Simulation summary

SrMg$_2$PtSi in I4mm, Au incorporated on the Pt sublattice, sublattice concentration 1/5 / HSE / N(E) within ~0.4 eV of E$_F$: 0.310 states/eV per atom
La$_3$Te$_2$S in P$\bar{3}$m1, P incorporated on the Te sublattice, sublattice concentration 1/8 / HSE / N(E) within ~0.4 eV of E$_F$: 0.456 states/eV per atom
B2 ruthenium aluminide in Pm$\bar{3}$m, As incorporated on the Ru sublattice, doped with 12.5% arsenic / vdW-DF3-opt1 (remark: doubtful) / N(E) within ~0.4 eV of E$_F$: 0.558 states/eV per atom
Ti3Bi in Pm-3n, Si substituting for Bi, 1 in 8 / GGA-PBEsol / N(E) within ~0.4 eV of E$_F$: 1.409 states/eV per atom
Ti$_5$Se$_2$S$_2$ in C2/m / LAK / N(E) within ~0.4 eV of E$_F$: 0.703 states/eV per atom
TaW$_2$MoP$_4$ in P3m1, Hf incorporated on the W sublattice (site 1 of 2), sublattice concentration 1/8 / r²SCAN+SOC / N(E) within ~0.4 eV of E$_F$: 0.374 states/eV per atom
LaFeIrSi2 in I-4m2, Ca substituting for La, 1 in 5 / GGA-PBEsol / N(E) within ~0.4 eV of E$_F$: 0.586 states/eV per atom
TaCu$_2$ in P6/mmm / r²SCAN / N(E) within ~0.4 eV of E$_F$: 0.314 states/eV per atom
Ti2GaSn3 in Pm / r²SCAN / N(E) within ~0.4 eV of E$_F$: 0.429 states/eV per atom
CuAl2O4 in Fd-3m, Cl substituting for O, 12.5% Cl / r²SCAN / N(E) within ~0.4 eV of E$_F$: 0.179 states/eV per atom / spin polarization near the Fermi level: -80.88 % / cell spin magnetic moment: 1 μ_B / largest local spin magnetic moment μ$_{spin}$: 0.458 μ_B
tetrapalladium sulfide in P$\bar{4}$2$_1$c / r²SCAN / N(E) within ~0.4 eV of E$_F$: 0.595 states/eV per atom
Hf$_2$Au$_2$In in P4$_2$/mnm / r²SCAN / N(E) within ~0.4 eV of E$_F$: 0.507 states/eV per atom
Mo$_3$IrPt$_2$ in P2/m / BEEF-vdW / N(E) within ~0.4 eV of E$_F$: 0.623 states/eV per atom
La$_2$Ni$_2$Zn in Immm / r²SCAN+rVV10+SOC / N(E) within ~0.4 eV of E$_F$: 0.748 states/eV per atom
ZnPbTi$_4$N$_2$ in P$\bar{6}$m2, neutral N vacancy defect, 32 atoms per supercell / rVV10 / N(E) within ~0.4 eV of E$_F$: 0.694 states/eV per atom
Ru$_2$Cu$_7$Al$_3$ in P3m1, Zn incorporated on the Cu sublattice (next to 4 Al and 10 Cu), doped with 3.57% zinc / r²SCAN / N(E) within ~0.4 eV of E$_F$: 0.480 states/eV per atom
AuIn$_2$ in P31m, Pt incorporated on the Au sublattice (site 1 of 2), sublattice concentration 1/9 / HSE / N(E) within ~0.4 eV of E$_F$: 0.339 states/eV per atom
Ta$_5$NbC$_6$ in P$\bar{3}$m1, neutral B in an interstitial position, 48 atoms per supercell / r²SCAN / N(E) within ~0.4 eV of E$_F$: 0.293 states/eV per atom
Ga$_5$Al$_7$ in C2/m, neutral Al vacancy defect (next to 8 Al and 4 Ga), 36 atoms per supercell / GGA-PBEsol / N(E) within ~0.4 eV of E$_F$: 0.381 states/eV per atom
1T-zirconium ditelluride in P$\bar{3}$m1, Lu incorporated on the Zr sublattice, sublattice concentration 1/9 / r²SCAN+rVV10 / N(E) within ~0.4 eV of E$_F$: 0.212 states/eV per atom
HfTaS2Te2 in P3m1, No. 156, V_S^0 (next to 3 Ta), 24-atom cell / rev-vdW-DF2 / N(E) within ~0.4 eV of E$_F$: 0.382 states/eV per atom
ZrCu4Al in F-43m, Si substituting for Al, 1 in 4 / HSE12s / N(E) within ~0.4 eV of E$_F$: 0.502 states/eV per atom
Zr$_2$V$_3$Mn in R$\bar{3}$m, Hf incorporated on the Zr sublattice, sublattice concentration 1/8 / r²SCAN+rVV10+SOC / N(E) within ~0.4 eV of E$_F$: 1.019 states/eV per atom
trivanadium tetrasulfide in P6$_3$/m, Cl incorporated on the S sublattice (4-fold site), doped with 6.25% chlorine / HSE / N(E) within ~0.4 eV of E$_F$: 0.174 states/eV per atom